Simulation summary

[optB86b-vdW] Sr2ZrTiO6 [No. 87] (remark: doubtful: it includes the strain energy of another functional's geometry): ΔHf = -3.5 eV per atom
[PET-OMat-S (machine-learned potential)] InGaAl2P4 [No. 8]: ΔHf = -0.5 eV per atom
[PBEsol] AuSbAsCl [No. 160]: ΔHf = -0.1 eV per atom
[vdW-DF-cx] Bi2RuFeO6 [No. 146] (remark: doubtful: it includes the strain energy of another functional's geometry): ΔHf = -1.2 eV per atom
[PBEsol] ordered In0.5Ga0.5Te [No. 140]: ΔHf = -0.3 eV per atom
[PBE] GaAlNSb [No. 156]: ΔHf = 0.0 eV per atom
[LDA] Y2NiSiS6 [No. 123] (remark: doubtful: it includes the strain energy of another functional's geometry): ΔHf = -1.0 eV per atom
[PBE] TaWAl6 [No. 12] (remark: doubtful: it includes the strain energy of another functional's geometry): ΔHf = -0.2 eV per atom
[PET-MAD-S 1.6 (machine-learned potential)] CdZnSe2 [P3m1]: ΔHf = -0.8 eV per atom
[PBE] ordered CdS0.5Se0.5 [No. 8], Cm order with 50% unlike pairs: ΔHf = -0.6 eV per atom
[SevenNet-0 (machine-learned potential)] AuO2 [Cmcm] (remark: doubtful: it includes the strain energy of another functional's geometry): ΔHf = 0.2 eV per atom
[PBE] nickeline (nickel arsenide): ΔHf = -0.3 eV per atom [lab value: formation enthalpy = -72 kJ/mol, or -0.373 eV/atom (hexagonal, 298 K)]
[r²SCAN+rVV10] ZrTaMn [Imma] (remark: doubtful: it includes the strain energy of another functional's geometry): ΔHf = 0.0 eV per atom
[SevenNet-l3i5 (machine-learned potential)] LuYTa2O8 [P2]: ΔHf = -3.3 eV per atom
[LDA] Co4GePb [P-6m2] (remark: doubtful: it includes the strain energy of another functional's geometry): ΔHf = 0.3 eV per atom
[RPBE] TiMoN2 [P4/mmm]: ΔHf = -0.9 eV per atom
[PBE] FeMnGe [P63/mmc] (remark: doubtful: it includes the strain energy of another functional's geometry): ΔHf = 0.0 eV per atom
[MS2] TiNbAl6 [No. 12] (remark: doubtful: it includes the strain energy of another functional's geometry): ΔHf = -0.4 eV per atom
[WC] In2GaAlSb4 [No. 8] (remark: doubtful: it includes the strain energy of another functional's geometry): ΔHf = -0.1 eV per atom
[rVV10] PZT 50/50 [No. 25] (remark: doubtful: it includes the strain energy of another functional's geometry): ΔHf = -2.6 eV per atom
[PBEsol] ZrGe2S2O4 [No. 1]: ΔHf = -1.6 eV per atom
[PBE] Nb3Ti2N5 [I4/mmm]: ΔHf = -1.5 eV per atom
[PBE] Y3AlO6 [No. 146]: ΔHf = -3.3 eV per atom
[r2SCAN] K2LiVS4 [Fddd]: ΔHf = -1.4 eV per atom
[PBE] Pt4Mn3Al [Im-3m] (remark: not the ground state; doubtful: it includes the strain energy of another functional's geometry): ΔHf = -0.6 eV per atom
[SevenNet-0 (machine-learned potential)] LaYAl2O6 [No. 123]: ΔHf = -3.3 eV per atom
[rSCAN] BiRuO3 [No. 161] (remark: doubtful: it includes the strain energy of another functional's geometry): ΔHf = -1.1 eV per atom
[PET-OMat-S (machine-learned potential)] Cd3Hg3P4 [P-42m]: ΔHf = 0.3 eV per atom
[PET-OMat-S (machine-learned potential)] InScAsI [P-6m2] (remark: doubtful: it includes the strain energy of another functional's geometry): ΔHf = -0.6 eV per atom
[rev-vdW-DF2] W2Mo2S7Se [No. 8]: ΔHf = -1.0 eV per atom
[PET-OMAD-S (machine-learned potential)] ZrGeSiN4 [I212121]: ΔHf = -0.9 eV per atom
[MACE-MPA-0 (machine-learned potential)] MgZnSe2 [Cm]: ΔHf = -1.0 eV per atom